Computed values

DFT (PBEsol) gives intermetallic Zr$_{2}$CoGa$_{3}$(10-10) (space group P6$_{3}$/mmc) (4.5-Å-thick slab) (remark: doubtful) a spin polarisation near the Fermi level of -2.88 %.

r²SCAN+D3(BJ) gives Cd on the B site (site 2 of 2) in CaB$_{4}$O$_{7}$ (calcium tetraborate) (space group Pmn2$_{1}$) (1 of 16 replaced) a net spin moment of the cell of 1 μB and a largest spin moment on one atom of 0.503 μB.

hybrid DFT (HSE06) gives Ba on the Sr site in infinite-layer SrCuO$_{2}$ (1 of 8 replaced) a substitution energy of 0.64 eV.

DFT (r2SCAN) predicts that a neutral As self-interstitial in Ga$_{4}$P$_{3}$As (space group Pm) (calculated in a cell of 32 atoms) has a net spin moment of the cell of 1 μB and a largest spin moment on one atom of 0.285 μB.

rev-vdW-DF2 gives a neutral As interstitial in Ta2Nb2As5P3 (space group Cm) (36-atom cell, from the pure elements) (remark: doubtful: it includes the strain energy of another functional's geometry) a formation energy of 4.56 eV.

r²SCAN+rVV10 predicts that Mg$_{3}$Sc$_{9}$O$_{2}$ (magnesium scandium oxide) (space group P-3m1) has a density of states within about 0.4 eV of the Fermi level of 0.884 states/eV per atom.

HSE12 gives intermetallic Ag$_{5}$Cu$_{4}$(1 0 0) (space group Fmm2) (7.8-Å-thick slab) (remark: doubtful) a work function of 4.05 eV.

LAK predicts that KNi$_{2}$TeSe (space group Cmcm) (remark: doubtful: it includes the strain energy of another functional's geometry) has an energy of mixing from KNi2Te2 and KNi2Se2 in the I4/mmm structure of 1.069 meV/atom.

BEEF-vdW predicts that the (1 1 0) surface plane of Sr$_{2}$GeO$_{4}$ (strontium orthogermanate) (space group P2$_{1}$/m) (7.9-Å-thick slab) (remark: doubtful: it includes the strain energy of another functional's geometry) has a surface energy of 0.91 J/m2.

DFT (PBEsol) predicts that intermetallic BaCa$_{2}$Mg(1 1 0) (space group P4/mmm) (8.3-Å-thick slab) has a density of states within about 0.2 eV of the Fermi level of 1.268 states/eV per atom.

DFT (r2SCAN) gives a neutral vacant Sb site in Au$_{7}$AgSn$_{2}$Sb$_{2}$ (gold silver tin antimonide) (space group C2/m) (calculated in a cell of 24 atoms) a density of states within about 0.4 eV of the Fermi level of 0.356 states/eV per atom.

HISS predicts that intermetallic MgW$_{4}$Ir$_{5}$(1 1 0) (space group P4/mmm) (7.9-Å-thick slab) has a work function of 4.95 eV.

DFT (LDA) predicts that Nb substituting for W (next to 6 Te) in W2STe3 (space group P-3m1) (8.33% Nb) (remark: doubtful) has a net spin moment of the cell of 0.000 μB and a largest spin moment on one atom of 0.000 μB.

DFT (PBEsol) predicts that the (0 0 1) surface plane of GaAl$_{4}$N$_{5}$ (gallium aluminum nitride) (space group Immm) (7.2-Å-thick slab) has an ionization energy of 4.50 eV.

HLE16 predicts that HfGeO$_{4}$ (hafnium germanate) (space group P4/nbm) has a median energy of the optical transitions of 9.009 eV.

rev-vdW-DF2 gives Au on the Hg site (site 1 of 2) in HgZnTe$_{2}$ (mercury zinc telluride) (space group P2) (1 of 6 replaced) a calculated gap between filled and empty levels of 0.000 eV.

vdW-DF2 predicts that LaYMg4Cd2 (space group P4/mmm) has a volume of 25.4 Å³/atom.

rMS-RPBEl predicts that neutral Al on the In site in intermetallic Zr$_{6}$InAl (space group Pm-3) (calculated in a cell of 32 atoms) has a density of states within about 0.4 eV of the Fermi level of 1.121 states/eV per atom.

DFT (LDA) gives intermetallic Ag$_{4}$Cu(0 0 1) (space group C2/c) (6.9-Å-thick slab) a density of states within about 0.2 eV of the Fermi level of 0.326 states/eV per atom.

sX-LDA predicts that LiN$_{3}$ (lithium azide) (space group R-3m) has a calculated smallest direct gap of 5.105 eV.

DFT (PBEsol) predicts that the (1 1 0) surface plane of Gd$_{3}$CuO$_{6}$ (gadolinium copper oxide) (space group P-1) (5.9-Å-thick slab) (remark: doubtful: the cells may differ in a second way, such as a distortion that only some of them made, so their differences needn't come from the stated change) has a mean distance to the nearest neighbour of 2.029 Å, a distance between the film's outermost nuclei of 4.784 Å and a shortest distance between two atoms of 1.823 Å.

DFT (r2SCAN) gives a (100) film of intermetallic Mo$_{2}$RuNi (thickness ≈ 8 Å, indexed as {110} in the underlying tetragonal cell) a work function of 4.47 eV.

hybrid DFT (HSE06) gives Zn on the Ag site in intermetallic Zr$_{2}$AuAg (space group I4/mmm) (1 of 8 replaced) a density of states within about 0.4 eV of the Fermi level of 0.846 states/eV per atom.

r²SCAN+rVV10 predicts that a sheet of CaMgP$_{2}$Se$_{6}$ (space group R3) (3 monolayers) has a mean electron effective mass of 0.46 m_e.